crystal & symmetry & system & theory & E_surf [J/m²] \\
\hline
La5CuBi3(11-20) & P63/mcm & - & DFT-PBEsol & 0.89 \\
Co2Al2Si & P-3m1 & (01-11) surface, no spin & DFT-r2SCAN & 1.99 \\
chalcopyrite MgSnAs2(1 0 1) & - & - & r2SCAN+rVV10 & 0.83 \\
Ca2CdAs2(2 0 -1) & Cm & - & DFT-r2SCAN & 0.77 \\